DFT results

compound & system & theory & remark & result \\
\hline
clean Si(001)-2×1 & band of the umbrella of CH3 bonded to Si (one mode per cell) at the reacting site after the step SiH3CH3(g) → SiH2CH3* + H* (at neighbouring atoms of two dimers in one row (bare Ge and bare Ge)), 2.4 nm² cell & DFT (PBEsol) & not checked against measurements; the product may have lower forms & infrared intensity (per cell, field normal to the surface) 1.5 km/mol \\
gas-phase dissociative electron attachment e⁻ + PtMe(cod) → Pt(cod) + CH3⁻ & cod: 1,5-cyclooctadiene & B2GP-PLYP-D3(BJ)//ωB97X-D3(BJ) & not checked against measurements & thermochemical threshold energy at 0 K 2.67 eV \\
the gas-phase dissociative ionization e⁻ + SiF4(PMe3) → SiF3(PMe3) + F⁺ + 2 e⁻ & - & ωB97M-V//ωB97X-D3(BJ) & not checked against measurements & thermochemical threshold energy at 0 K 24.03 eV \\
β-Si3N4(0001) with 6.0 NH2 and 6.0 NH per nm², after adsorbing 0.7 HCl per nm² & 1.50 nm² cell & r2SCAN+rVV10 & - & highest occupied level of the slab (relative to vacuum) -5.08 eV; lowest unoccupied level of the slab (relative to vacuum) -0.99 eV \\
gas-phase dissociative electron attachment e⁻ + Ti(OMe)4(OH2) → Ti(OMe)3(OH2)⁻ (as loosely held pieces) + OCH3 & - & PBE0-D3(BJ)//ωB97X-D3(BJ) & not checked against measurements; a ground state's spin is unsure & thermochemical threshold energy at 0 K 3.75 eV \\
aqueous equilibrium [La(H2O)9]³⁺ + C6H5O7³⁻ ⇌ [La(C6H5O7)(H2O)6] + 3 H2O & ligand, in any protonation state: citrate & ωB97M-V/SMD//B3LYP-D4 with no outer waters & this method missed its lab check; the method's mean absolute error on like measurements is 8.1 log units & log10 of the binding constant at 25 °C 17.1; standard Gibbs energy of reaction at 25 °C -97.5 kJ/mol \\
an isolated pair of neutral Ne and Ba atoms & lowest electronic state found & scalar-relativistic r2SCAN & - & highest occupied orbital energy (0.6 Å apart) -2.55 eV; highest occupied orbital energy (0.7 Å apart) -2.85 eV; highest occupied orbital energy (0.8 Å apart) -3.06 eV; highest occupied orbital energy (0.9 Å apart) -3.10 eV; highest occupied orbital energy (1 Å apart) -3.12 eV; highest occupied orbital energy (1.1 Å apart) -3.12 eV \\
monoclinic ZrO$_{2}$ & $\mathrm{Ti_{Zr}}$-$\mathrm{v_{Zr}}$ complex, in the lowest-energy configuration along its migration path & r2SCAN meta-GGA & a rival form or path lies close; not checked against measurements & lowest principal value of the elastic dipole (positive if it expands the crystal) (charge -4, Fermi level at the valence band top) -1.6 eV; middle principal value of the elastic dipole (positive if it expands the crystal) (charge -4, Fermi level at the valence band top) 3.4 eV; highest principal value of the elastic dipole (positive if it expands the crystal) (charge -4, Fermi level at the valence band top) 18.7 eV \\
graphene with an adsorbed Rh_4 cluster & lowest-energy structure found, unreacted with the surface & DFT (PBEsol) & the same calculation in r2SCAN+rVV10 missed its lab check & binding energy per atom against isolated adatoms (positive if bound) 1.36 eV; energy to detach one atom as an isolated adatom 2.43 eV; energy per atom relative to the bulk metal 2.97 eV; binding energy per atom against free atoms (positive if bound) 3.70 eV; energy to split into adsorbed clusters of 2 and 2 atoms 3.18 eV \\
conversion of adsorbed MoO$_{2}$(NH$_{2}$)Cl to adsorbed MoO$_{2}$(HCl)(NH) on Mo/N-terminated β-Mo$_{2}$N(001) & - & RPBE//rev-vdW-DF2 & the program warned about an electronic state; probably too high; no saddle, and the path may rise further & energy of the proposed path's top above the adsorbed reactant 2.68 eV \\
Si(001)-(2×1)-H surface & reaction H* + H* → H2(g) (recombinative desorption) at the two atoms of one dimer (Si-H and Sn-H), periodic surface cell, 2.36 nm² & r2SCAN+rVV10 & this method missed its lab check on barriers; a higher saddle may lie on the way; the surface rearranged as it relaxed & activation barrier 1.86 eV; reverse barrier (from the adsorbed products) 0.43 eV \\
H-passivated Si$_{0.75}$Ge$_{0.25}$(001)-(2×1) strained to the Si lattice constant (−1.0%) & reaction H* + H* → H2(g) (recombinative desorption) at neighbouring atoms of two dimers in one row (Ge-H and Ge-H), periodic surface cell, 2.36 nm² & RPBE//r2SCAN+rVV10 & not checked against measurements; one random arrangement of the alloy & reaction energy (to the separated products) 1.40 eV; reaction energy (to the adsorbed products, before desorption) 1.42 eV; desorption energy of the gaseous product -0.01 eV \\
Si3N4 on the polar faces of Al0.25Ga0.75N & N atom (bonded to 1 H at 1.01 Å and 2 Si at 1.68 to 1.72 Å; 3.6 Å from the defect's centre; 3.2 Å into the amorphous Si3N4 from the interface at the metal face (0001) of Al0.25Ga0.75N) at an N vacancy (charge +1; 3.4 Å into the amorphous Si3N4 from the interface at the metal face (0001) of Al0.25Ga0.75N) in a stack & PBEsol ΔSCF on HSE06 geometries & atoms' shifts narrowly missed their lab check; one small model of the interface & core-level N 1s binding-energy shift (relative to the same atom without the defect) 0.27 eV; initial-state part of the N 1s shift (relative to the same atom without the defect) 0.29 eV; final-state (screening) part of the N 1s shift (relative to the same atom without the defect) -0.02 eV \\
a-In–Ga–Zn–O with cation ratio In:Ga:Zn = 2:1:1 & In atom (bonded to 6 O; 2.84 Å from the defect) at interstitial H (charge +1; as a hydroxyl; nearest metals In at 2.6 Å, Ga at 2.6 Å, In at 2.7 Å, Ga at 2.8 Å and In at 2.8 Å) & r2SCAN meta-GGA & not checked against measurements; a learned potential made the glass; without the cell's charged background, about 0.2 eV higher per unit of positive charge; with the core hole its sign may differ & initial-state In 1s binding-energy shift (relative to its element's mean in the defect-free film) -0.33 eV; initial-state In 1s binding-energy shift (relative to the same atom without the defect) 0.04 eV \\
the aqueous cleavage of the Ge-Ge bond of GeH3-GeH3 (a cluster model of germanium) by HF2⁻ & 3 further explicit waters, etchant at 1 mol/L, an alternative to the lowest path found, direct path with no adduct & ωB97M-V/SMD//B3LYP-D4 & this method missed its lab check; rough, as a constrained structure stands in for a saddle; ωB97M-V's barriers for Ge and SiGe are far above those from measured etch rates & Gibbs energy barrier at 25 °C (largest rise from the reactants or any minimum reached first) 145.5 kJ/mol \\
an O vacancy holding one H in amorphous In-Ga-Zn oxide (In:Ga:Zn = 1:4:1) & mean over 3 sites with 1 In + 1 Ga + 1 Zn around the site & HSE06 hybrid DFT & a learned potential made the glass; not checked against measurements; leaves out levels buried in the valence band; some of its traps are shallow in r2SCAN, and may ionise in a larger cell & filled Kohn-Sham defect level relative to the conduction band minimum (charge -1) -0.86 eV \\
asymmetric 35.4° grain boundary (1 -4 1)/(-11 -4 5) (Σ27) in L12 Al3Lu & - & r2SCAN meta-GGA & - & radius of the largest interstitial hole, to the nearest nucleus 2.45 Å \\
hydroxylated α-Al2O3(0001), with 15.3 bridging OH per nm² & reaction O-AlMe2* → O-Al(CH2)* + CH4 (hydrogen transfer between ligands; following O-H* + AlMe3 → O-AlMe2* + CH4; the grafted Al is bonded to one O and one OH of the surface), 1.37 nm² cell & transition-state theory on RPBE//r2SCAN+rVV10 & not checked against measurements; a lower path may exist & log10 of the rate constant of crossing the barrier in s⁻¹ (100 °C) -24.6; log10 of the rate constant of crossing the barrier in s⁻¹ (200 °C) -16.7; log10 of the rate constant of crossing the barrier in s⁻¹ (300 °C) -11.5; log10 of the rate constant of crossing the barrier in s⁻¹ (400 °C) -7.9 \\
subsurface interstitial H under the Ir(111) surface & the most weakly bound atom of an adsorbed layer of 15.5 H atoms/nm² (9 per cell), with the others left on the surface, most stable site 2.15 to 4.3 Å deep & rev-vdW-DF2 & - & vibrational frequency of H in the fixed host (lowest of three modes) 388 cm⁻¹; vibrational frequency of H in the fixed host (middle of three modes) 415 cm⁻¹; vibrational frequency of H in the fixed host (highest of three modes) 542 cm⁻¹ \\
a-In–Ga–Zn–O with cation ratio In:Ga:Zn = 1:1:4 & O vacancy (charge +1; the missing O was bonded to 2 Ga and 2 Zn; nearest metals Ga at 1.8 Å, Ga at 1.9 Å, Zn at 2.5 Å, Zn at 2.7 Å and Zn at 3.3 Å) & HSE06 hybrid DFT & not checked against measurements; a learned potential made the glass; it may ionize in a larger cell & energy relative to the mean of the two neighbouring charge states (positive if this form is never stable) 0.82 eV \\
amorphous InGaZnO4 of low density (4.75 g/cm³) & In atom (bonded to 5 O at 2.04 to 2.29 Å), defect-free, quenched sample 7 & LAK on r2SCAN geometries & such values missed their lab check, which had only other elements; a learned potential made the glass; the sign means little, as η is near 1 & quadrupole coupling C_Q of ¹¹⁵In 161 MHz \\
bare W(110) versus amorphous Si$_{3}$N$_{4}$ with 4.3 NH$_{2}$ and 4.3 NH per nm² & initial uptake of WCl5 after the inhibitor bis(dimethylamino)dimethylsilane (100 Pa; a full layer wherever it stays), gas-phase precursor at a pressure of 10 Pa & transition-state theory on r2SCAN+rVV10 (no better than guessing on published processes) & this method missed its lab check on sticking probabilities; first steps on ideal surfaces, not a film's selectivity; one patch of a glass that a learned potential made; the slab has a lower form; this approach missed its lab check on selectivity; uptake on W(110) is rough & log10 of the uptake rate on W(110) over that on Si3N4 (250 °C) 0.0; log10 of the uptake rate on W(110) over that on Si3N4 (400 °C) 0.0 \\
polar orthorhombic Hf$_{0.5}$Zr$_{0.5}$O$_{2}$ (space group 29) with cation-site La at 6.25% and compensating O vacancies on 1.56% of the O sublattice & film constrained in plane to the (111) net of the polar phase, biaxially strained by -1%, own lowest-energy orientation, alloy modeled by one Hf$_{15}$Zr$_{15}$La$_{2}$O$_{63}$ SQS & r2SCAN meta-GGA & not checked against measurements & shortest edge of the pseudocubic cell 5.063 Å; middle edge of the pseudocubic cell 5.117 Å; longest edge of the pseudocubic cell 5.271 Å \\
clean TiN(100) surface & reaction SiMe3(NEt2) → C7H18NSi* + H* (by C-H scission, with the H going to the surface's N; SiMe3(NEt2) = (diethylamino)trimethylsilane), simulation cell cross-section 1.16 nm² & optB88-vdW//r2SCAN+rVV10 & not checked against measurements & reaction energy (from the separated reactants to the adsorbed products) 0.03 eV \\